Computed values

Crystal & Case & Method & Remark & Lowest-energy charge state over the entire Si0.5Ge0.5 bandgap [e] \\
\hline
Si dangling bond (backed by three O) with Al in place of the Si near the interface of SiO2 on Si0.5Ge0.5(001) strained to Si & in the amorphous SiO2, 3.2 Å away from interface 2 & HISS & one site in one model; shallow levels aren't counted & 0.00 \\